intermetallic Ta3W in R-3m, neutral antisite Ta on the W sublattice, 32-atom host supercell by vdW-DF-C09 → near-Fermi-level density of states (DOS, window half-width ≈ 0.4 eV) 1.074 states/eV per atom
intermetallic TaGa2Al in I4/mmm by r2SCAN+SOC → V/N 15 Å³/atom